DFT results

## amorphous Si₀.₈₂Al₀.₁₈OxNy (N/(N+O) = 0.23)
r2SCAN+rVV10 results
remark: a learned potential made the glass
minimum thermal conductivity at 300 K (Cahill-Pohl model): 1.2 W m⁻¹ K⁻¹
glass-limit thermal conductivity from Cahill's formula for T ≫ ΘD: 1.5 W m⁻¹ K⁻¹
longitudinal wave velocity: 7.05 km s⁻¹
vT: 4.16 km s⁻¹

## amorphous Ti₀.₅₁Nb₀.₃₂Ta₀.₁₇O₂.₂₄₅
r2SCAN+rVV10 results
remark: a learned potential made the glass
minimum thermal conductivity at 300 K (Cahill-Pohl model): 1.0 W m⁻¹ K⁻¹
glass-limit thermal conductivity from Cahill's formula for T ≫ ΘD: 1.1 W m⁻¹ K⁻¹
longitudinal wave velocity: 5.35 km s⁻¹
vT: 2.86 km s⁻¹